First-principles data

## methylated amorphous SiO2 (a model of SiOCH), with 2.8 Si-CH3 and 1.4 OH per nm², reaction Co(CO)3(NO) → Co(CO)2(NO)* + CO, 1.45 nm² cell, gas at 10 Pa
transition-state theory on optB88-vdW//r2SCAN+rVV10 results
remark: r2SCAN+rVV10 missed its lab check on sticking probabilities; one patch of a glass that a learned potential made; the slab may have a lower form
activation energy of the reaction from the adsorbed state, from the local Arrhenius slope at 250 °C: 1.41 eV
lg(k/s⁻¹) for the reaction starting from the adsorbed state, 250 °C: -0.1
decadic logarithm of the reverse reaction rate constant, k in s⁻¹, at 250 °C: 9.1
log10 of the reaction probability at 250 °C: -12.0

## a-HfO2 with a surface OH coverage of 6.7 per nm², reaction O-H* + Ru(EtCp)2 → O-Ru(EtCp)* + EtCpH (Ru(EtCp)2 = bis(ethylcyclopentadienyl)ruthenium) at a full inhibitor layer of 3-hexyne (bound by hexyne + H* → C6H11*; 2.5 per nm²), less one molecule per cell,, lateral cell area 1.19 nm², under 10 Pa of gas
transition-state theory on optB88-vdW//r2SCAN+rVV10 results
remark: not checked against measurements; crowded by its periodic images; from a constrained structure, not a true saddle; one patch of a glass that a learned potential made; with estimated vibrations
activation energy of the reaction from the adsorbed state, from the local Arrhenius slope at 250 °C: 2.18 eV
lg(k/s⁻¹) for the reaction starting from the adsorbed state, 250 °C: -8.5

## bare TiN(100), reaction Mo(cht)(CO)3 → Mo(cht)(CO)2* + CO* (Mo(cht)(CO)3 = tricarbonyl(cycloheptatriene)molybdenum) at a full inhibitor layer of butylphosphonic acid (bound by BuPO3H2 → PC4H10O3* + ½ H2; 5.6 per nm²), 1.78 nm² cell, gas at 10 Pa
transition-state theory on r2SCAN+rVV10 results
remark: not checked against measurements; a surface atom is drawn up, over an unknown barrier; from a constrained structure, not a true saddle; its electronic state is in doubt; with estimated vibrations
activation energy of the reaction from the adsorbed state, from the local Arrhenius slope at 250 °C: 8.78 eV
log10 of the pre-exponential factor for the reaction from the adsorbed state in s⁻¹ at 250 °C: 10.8
lg(k/s⁻¹) for the reaction starting from the adsorbed state, 250 °C: -73.8
log10 of the reaction probability at 250 °C: -88.7

## amorphous Al2O3 with 7.2 OH per nm², reaction [C4H10O3P]* + Ru(tmm)(CO)3 → [C4H10O3P]Ru(tmm)(CO)2* + CO (Ru(tmm)(CO)3 = tricarbonyl(trimethylenemethane)ruthenium) at a full inhibitor layer of butylphosphonic acid (bound by BuPO3H2 + OH* → PC4H10O3* + H2O; 5.4 per nm²), 1.11 nm² cell, gas at 10 Pa
transition-state theory on HSE06-D3(BJ)//r2SCAN+rVV10 results
remark: not checked against measurements; from a constrained structure, not a true saddle; one patch of a glass that a learned potential made; the reference layer relaxed to a lower form; the slab has a lower form; with estimated vibrations
activation energy of the reaction from the adsorbed state, from the local Arrhenius slope at 250 °C: 3.87 eV
lg(k/s⁻¹) for the reaction starting from the adsorbed state, 250 °C: -25.4
log10 of the reaction probability at 250 °C: -38.9

## amorphous Si3N4 with 4.3 NH2 and 4.3 NH per nm², reaction [C4H10O3Si]H* + RuO4 → [C4H10O3Si]ORuO2(OH)* at a full inhibitor layer of butyltrihydroxysilane (bound by Si(nBu)(OH)3 + NH2* → SiC4H11O3* + NH3; 3.4 per nm²), less one molecule per cell,, 1.16 nm² cell, gas at 10 Pa
transition-state theory on HSE06-D3(BJ)//r2SCAN+rVV10 results
remark: not checked against measurements; its edge-sharing tetrahedra may be unusually reactive; one patch of a glass that a learned potential made; the reference layer relaxed to a lower form; the slab has a lower form; with estimated vibrations
activation energy of the reaction from the adsorbed state, from the local Arrhenius slope at 250 °C: 1.13 eV
lg(k/s⁻¹) for the reaction starting from the adsorbed state, 250 °C: 1.7
decadic logarithm of the reverse reaction rate constant, k in s⁻¹, at 250 °C: -8.6
log10 of the reaction probability at 250 °C: -6.9

## H-covered Ru(0001) (1 ML, fcc sites), reaction aniline → NHPh* + H* (by N-H scission), lateral cell area 1.01 nm², under 10 Pa of gas
transition-state theory on r2SCAN+rVV10 results
remark: this method missed its lab check on sticking probabilities
activation energy of the reaction from the adsorbed state, from the local Arrhenius slope at 250 °C: 1.84 eV
log10 of the pre-exponential factor for the reaction from the adsorbed state in s⁻¹ at 250 °C: 12.3
lg(k/s⁻¹) for the reaction starting from the adsorbed state, 250 °C: -5.4
decadic logarithm of the reverse reaction rate constant, k in s⁻¹, at 250 °C: 12.1
log10 of the reaction probability at 250 °C: -15.3

## clean tungsten (110) surface, reaction Hf(NMe2)4 → C8H23HfN4* + H* (by C-H scission; Hf(NMe2)4 = tetrakis(dimethylamido)hafnium) at a full inhibitor layer of 1-hexyne (bound by BuCCH → C6H9* + ½ H2; 5.4 per nm²), lateral cell area 1.48 nm², under 10 Pa of gas
transition-state theory on rev-vdW-DF2//r2SCAN+rVV10 results
remark: not checked against measurements; from a constrained structure, not a true saddle; with estimated vibrations
activation energy of the reaction from the adsorbed state, from the local Arrhenius slope at 250 °C: 4.91 eV
lg(k/s⁻¹) for the reaction starting from the adsorbed state, 250 °C: -38.8
log10 of the reaction probability at 250 °C: -53.6

## amorphous WO3 with 4.1 OH per nm² (a model of tungsten's native oxide), carrying the product of Mo(CO)6 → Mo(CO)5* + CO, reaction Mo(CO)5* + H2 → Mo(CO)5(H2) (which leaves the surface), lateral cell area 1.46 nm², under 10 Pa of gas
transition-state theory on optB88-vdW//r2SCAN+rVV10 results
remark: not checked against measurements; one patch of a glass that a learned potential made; the precursor's own reaction is doubtful
activation energy of the reaction from the adsorbed state, from the local Arrhenius slope at 250 °C: 0.60 eV
lg(k/s⁻¹) for the reaction starting from the adsorbed state, 250 °C: 5.9
decadic logarithm of the reverse reaction rate constant, k in s⁻¹, at 250 °C: 10.0
log10 of the desorption rate constant of the gaseous product in s⁻¹ at 250 °C: 12.3
log10 of the reaction probability at 250 °C: -6.4

## clean copper (111) surface, reaction MoCl5 → MoCl4* + Cl* at a full inhibitor layer of butylphosphonic acid (bound by BuPO3H2 → PC4H10O3* + ½ H2; 5.4 per nm²), less one molecule per cell,, lateral cell area 1.48 nm², under 10 Pa of gas
transition-state theory on rev-vdW-DF2//r2SCAN+rVV10 results
remark: not checked against measurements; each molecule is taken to wait as the bound ion; from a constrained structure, not a true saddle; the adsorbed precursor is ionized, so this holds only at about one per cell; the inhibitors move aside, over an unknown barrier; the reference layer relaxed to a lower form; the top may be a constrained point on the way into the layer; with estimated vibrations
activation energy of the reaction from the adsorbed state, from the local Arrhenius slope at 400 °C: 1.44 eV
lg(k/s⁻¹) for the reaction starting from the adsorbed state, 400 °C: 2.3
log10 of the forward turnover frequency in s⁻¹ at 400 °C, neglecting the reverse reaction: -4.7

## a-TiO2 with a surface OH coverage of 4.1 per nm², reaction C4H10O3P* + H2O → BuPO3H2 + OH* at a full inhibitor layer of butylphosphonic acid (bound by BuPO3H2 + OH* → PC4H10O3* + H2O; 3.4 per nm²), lateral cell area 1.46 nm², under 10 Pa of gas
transition-state theory on ωB97M-V//r2SCAN+rVV10 results
remark: r2SCAN+rVV10 missed its lab check on layers' densities and losses; an unconfirmed saddle; one patch of a glass that a learned potential made; the products lie above the transition state; the saddle covers only an earlier part of the step; the saddle covers only part of the step; the top comes before the co-reactant splits; with estimated vibrations
activation energy of the reaction from the adsorbed state, from the local Arrhenius slope at 250 °C: 0.76 eV
lg(k/s⁻¹) for the reaction starting from the adsorbed state, 250 °C: 7.4
log10 of the reaction probability at 250 °C: -14.9

## wurtzite CoO(0001) with 5.7 bridging OH per nm² (a model of cobalt's native oxide), reaction [C4H9S]* + HfCl4 → Cl* + [C4H9S]HfCl3 at a full inhibitor layer of butanethiol (bound by BuSH + OH* → C4H9S* + H2O; 5.7 per nm²), 1.40 nm² cell, gas at 10 Pa
transition-state theory on HSE06-D3(BJ)//r2SCAN+rVV10 results
remark: not checked against measurements; from a constrained structure, not a true saddle; with estimated vibrations
activation energy of the reaction from the adsorbed state, from the local Arrhenius slope at 250 °C: 2.72 eV
lg(k/s⁻¹) for the reaction starting from the adsorbed state, 250 °C: -14.5
log10 of the reaction probability at 250 °C: -28.6